Calculated properties

| Crystal | System | Method | Remark | Core-level Ga 2p3/2 binding-energy shift (relative to the substrate's own line) [eV] | Initial-state part of the Ga 2p3/2 shift (relative to the substrate's own line) [eV] | Final-state (screening) part of the Ga 2p3/2 shift (relative to the substrate's own line) [eV] |
|---|---|---|---|---|---|---|
| bare β-Ga2O3 (010) surface | surface Ga atom (bonded to 3 O, and to N of the adsorbate; level with the adsorbate-free surface's top heavy atom; Ga-O 1.78 to 1.88 Å, Ga-adsorbate N 2.05 Å) beside reacted SiMe2(NMe2)2 (split into C4H12NSi (on Ga and O) and C2H6N (on Ga)), coverage 0.73 × 10¹⁴ cm⁻² | r2SCAN ΔSCF on r2SCAN+rVV10 geometries | its lab check passed, but had no case like this; the surface is metastable, as it has a lower form; other products may be lower | -0.19 | -0.06 | -0.13 |